Simulation summary

compound; space group; system; theory; remark; result
InGaZnO4 in a low-density amorphous state at 4.75 g/cm³; -; "O atom (bonded to 1 Ga and 3 Zn; 3.02 Å from the defect) at interstitial H (charge -1; as H on metal; nearest metals Ga at 1.6 Å, Zn at 2.1 Å, Ga at 3.2 Å, Zn at 3.4 Å and In at 3.7 Å)"; HSE06 on r2SCAN geometries; "such values missed their lab check; a learned potential made the glass; usually not the lowest form at this charge"; ¹⁷O C_Q 1.70 MHz
alpha-quartz SiO2; P3221; B on Si's site next to Sn on Si's site, charge 0, spin 1/2, about C1 symmetry, nucleus: Si with 4 O at 1.61 to 1.63 Å, 3.86 Å from the atom with the most spin; r2SCAN on HSE06 geometries; the isotropic part lacks core polarization; "Si-29 contact hyperfine constant 1.29 MHz; ²⁹Si anisotropic hyperfine parameter b (with A∥ = a + 2b) -0.16 MHz"